According to PBE0-D3(BJ)/SMD//B3LYP-D4 with 12 explicit outer waters, the cathodic reaction of [Sb(OH)6]⁻ with 2 H⁺ and 2 e⁻ to give [Sb(OH)4]⁻ and 2 H2O in aqueous media (remark: the method's mean absolute error on like measurements is 0.19 V) has an E° vs SHE of 0.39 V.
At the r²SCAN+rVV10 level, Y-doped anatase TiO2 with 2 Y substituting for Ti and 1 oxygen vacancy per 16 formula units (most stable configuration found, fully relaxed cell) (remark: this method missed its lab check; the rutile cell is partly reconstructed; the rutile cell can't hold a distortion that may lower it; the anatase cell is probably only metastable; these methods wrongly put other TiO2 phases below rutile) shows a total-energy difference (this phase minus rutile) of 7.4 meV per formula unit.
At the rev-vdW-DF2 level, Ti(NH2)Cl4(a) → Ti(NH2)Cl3(a) + Cl(a) on TiN(100)-N/Ti (remark: this method missed its lab check) shows a forward activation barrier from the adsorbed reactant of 0.71 eV.
At the RPBE//rev-vdW-DF2 level, an adlayer of C2H4 on Al/Rh-terminated RhAl(110) (1.01 nm² cell) (remark: not checked against measurements) shows a mean adsorption energy per adsorbate at 1.0 per nm² (negative values mean binding) of -0.45 eV, a mean adsorption energy per adsorbate at 2.0 per nm² (negative values mean binding) of -0.46 eV, a mean adsorption energy per adsorbate at 3.0 per nm² (negative values mean binding) of -0.36 eV, a mean adsorption energy per adsorbate at 4.0 per nm² (negative values mean binding) of -0.30 eV, a mean adsorption energy per adsorbate at 4.9 per nm² (negative values mean binding) of -0.06 eV and a mean adsorption energy per adsorbate at 5.9 per nm² (negative values mean binding) of 0.02 eV.
At the r2SCAN meta-GGA level, an Ru atom dissolved interstitially in amorphous HfSiO4 (ensemble mean over amorphous models, lowest-energy site in each) (remark: not checked against measurements; a learned potential made the glass) shows a trap level Et − Ev (+4/+3) of 0.35 eV, a trap level Et − Ev (+3/+2) of 1.38 eV, a trap level Et − Ev (+2/+1) of 2.41 eV, a trap level Et − Ev (+1/0) of 2.82 eV and an acceptor ionization energy (0/-1) of 3.28 eV.
According to B3LYP-D4/C-PCM, the intermediate in the aqueous cleavage of the B-F bond of [B(OH)3-F]⁻ by OH⁻ (3 further explicit waters, etchant at 1 mol/L, dissociative path; at this point: with the bond broken and nothing in its place) (remark: continuum solvation is poor at so high a charge) has a B–F(leaving group) distance of 4.784 Å.
At the HSE06 on r²SCAN+rVV10 geometries level, a 4-layer stack of InSe in AbbA BccB CaaC BccB stacking (sites lettered from the bottom, anions in capitals) (remark: not checked against measurements) shows a fraction of the CBM state localized on layer 1 from the bottom of 18 %, a fraction of the CBM state localized on layer 2 from the bottom of 31 %, a fraction of the CBM state localized on layer 3 from the bottom of 32 % and a fraction of the CBM state localized on layer 4 from the bottom of 19 %.
According to rev-vdW-DF2, CH3C(CH2)O adsorbed on the Ru(10-15) surface has a d(C_ads–Ru_surf), shortest of 2.19 Å, a d(O_ads–Ru_surf), shortest of 1.97 Å, a longest carbon-hydrogen bond length in the adsorbate of 1.10 Å, a longest C–C bond in the adsorbed species of 1.50 Å and an adsorbate C–O bond length of 1.34 Å.
At the CCSD(T)//ωB97X-D3(BJ) level, gaseous Ir(PH3) (name: (phosphine)iridium) (remark: not checked against measurements) shows a vertical ionisation energy (VIE) of 7.61 eV, an adiabatic ionization potential of 7.49 eV and a vertical first electron affinity of 0.60 eV.
At the HSE06 on r²SCAN geometries level, an O atom (bonded to 2 In and 1 Ga; 2.54 Å from the defect) at interstitial H (charge -1; as a hydroxyl; nearest metals Ga at 2.5 Å, In at 2.6 Å, In at 2.7 Å, Ga at 2.8 Å and In at 3.1 Å) in amorphous phase of In-Ga-Zn-O with 4:1:1 cation stoichiometry (remark: such values missed their lab check; a learned potential made the glass; metals trap two of the electrons, and in HSE06 such forms are almost never as stable as charge +1; includes a lasting rearrangement of the glass) shows a ¹⁷O quadrupolar coupling constant C_Q of 5.76 MHz.
According to PBEsol (partly with r²SCAN force constants) + T-matrix and Boltzmann transport, Co on Si's site in diamond cubic Si (space group Fd-3m) (charge +1, no free-carrier scattering, 1e20 defects/cm³) (remark: the same calculation in r2SCAN missed its lab check on dopants that give free carriers; from a small supercell, whose images affect the defect strongly; sensitive to a small gap between the defect's levels) has a lattice thermal conductivity κL at 300 K in the mass-only approximation for defect scattering of 99.3 W m⁻¹ K⁻¹ and a lattice thermal conductivity κL at 300 K including only the force-constant perturbation of the defect of 86.2 W m⁻¹ K⁻¹.
According to HSE06 hybrid DFT, a Si dangling bond (backed by two O and one Si) with added F near the interface of SiO2 on Si(110) (1.4 Å into the amorphous SiO2 from interface 1) (remark: one site in one model; shallow levels aren't counted; a lower structure may be missing) has an equilibrium charge state for any Fermi level position in the Si gap of 0.00 e.